crystal	symmetry	case	theory	remark	result
Co overlayer of adatoms on Si-terminated CoSi2(111)	-	1.12 nm² cell	optB88-vdW//rev-vdW-DF2	not checked against measurements	E_f per adsorbate at 0.9 nm⁻² (average, referenced to bulk Co) -0.21 eV; E_f per adsorbate at 2.7 nm⁻² (average, referenced to bulk Co) -0.09 eV; E_f per adsorbate at 5.4 nm⁻² (average, referenced to bulk Co) 0.02 eV; E_f per adsorbate at 8.1 nm⁻² (average, referenced to bulk Co) 0.13 eV
cleavage of the Si-Cl bond in SiCl(OH)2-Cl by aqueous F⁻	-	3 further explicit waters, etchant at 1 mol/L, associative path	DLPNO-CCSD(T)/CBS//B3LYP-D4 plus ωB97M-V/SMD solvation	this method missed its lab check	Gibbs free energy of the reactant complex relative to the separated reactants at 25 °C 6.2 kJ mol⁻¹; free energy of the Si–F bond-forming transition state TS1 relative to the isolated reactants at 25 °C 35.3 kJ mol⁻¹; Gibbs free energy of the intermediate (adduct) relative to the separated reactants at 25 °C -28.3 kJ mol⁻¹; Gibbs energy of the Si–Cl cleavage transition state (TS2) at 25 °C measured from the reactants at infinite separation -22.8 kJ mol⁻¹; Gibbs free energy of the product complex relative to the separated reactants at 25 °C -75.3 kJ mol⁻¹
aqueous equilibrium [FeCl3(H2O)2]⁻ + Cl⁻ ⇌ [FeCl4]²⁻ + 2 H2O	-	-	ωB97M-V/SMD//B3LYP-D4 with no outer waters	this method missed its lab check; the method's mean absolute error on like measurements is 8.1 log units	lg K for complex formation at 25 °C 5.2; ΔG° of reaction at 25 °C -29.6 kJ mol⁻¹
cyclo[CH(Si)CHCHCHCH] adsorbed on Si-terminated TiSi(210) (axes b < c < a)	-	-	optB88-vdW//rev-vdW-DF2	the same calculation in rev-vdW-DF2 missed its lab check	E_f [SiH4(g)/CH4(g)/H2(g) reference] 5.37 eV
hexagonal elemental ruthenium	#194	free-standing (10-10) nanofilm (thickness 1.41 nm), 12 atomic layers, both faces Ru-terminated and cut 0.78 Å above the next layer	RPBE on rescaled r2SCAN geometries	functionals differ widely on its moments	largest local magnetic moment on any atom 0.30 μ_B; minimum local magnetic moment (negative if antiparallel to the largest) 0.00 μ_B; summed site magnetic moments Σm_i per 12-atom cell 0.88 μ_B
reaction Ti(CH3)2Cp2(g) + 2 SiH3N(CH3)2(g) → TiSi2(s) + 2 CH3NCH2(g) + 6 C2H4(g)	-	-	ωB97M-V with measured sublimation enthalpies and rev-vdW-DF2's formation energy of the solid	this method missed its lab check	enthalpy change of the reaction at 298 K 3.04 eV
oxygen vacancy complexed with NH in the vicinity of the SiO2/InGaZnO4 interface (both amorphous, model 2)	-	1.3 Å into the amorphous InGaZnO4 from interface 2	HSE06	one site in one model	integrated spin density in charge state 0 0.00 μ_B
orthorhombic intermetallic BaPtCd2	#63	r2SCAN structure, axes a < c < b	r²SCAN	-	resistivity–mean free path product for transport along a, constant-λ approximation 15.3 ×10⁻¹⁶ Ω m²; ρ₀λ product along b (constant mean free path approximation) 30.5 ×10⁻¹⁶ Ω m²; product of bulk resistivity and electron mean free path for current along c, with constant mean free path 18.7 ×10⁻¹⁶ Ω m²; product of bulk resistivity and electron mean free path ρ0λ (constant λ, conductivity averaged over directions) 19.7 ×10⁻¹⁶ Ω m²